Calculated properties

crystal; space group; theory; remark; result
K1 La2 O6 Ru1; C2/m, monoclinic; HSE06 hybrid DFT; not the ground state; net spin moment 0.30 μB/atom
In2 Y1 Zn1; P4/mmm, tetragonal; DFT (PBEsol); without LO-TO splitting; highest Γ-point phonon frequency 190 1/cm
As1 Ca2 Cs2 P1; P4mm, tetragonal; PET-OMAD-S (machine-learned potential); -; bulk elastic modulus 23 GPa
As1 Cs2 In1; Amm2, orthorhombic; SCAN+rVV10; -; atomic volume 42.8 Å³/atom